Calculated properties

one-shot HSE06 on r²SCAN+rVV10 orbitals and geometries gives a Pca2_1 HfO2 (111) slab in vacuum (5 cation layers) (ε_biaxial = +3%, 1 OH⁻(ads) on P+ and 1 H⁺(ads) on P− per cell of area 48 Å², polar axis ∥ [001]) (remark: not checked against measurements; sensitive to the arrangement of H) an ionization energy shift with respect to the bare film (referenced to the bulk band edge, average of both faces) of -0.46 eV.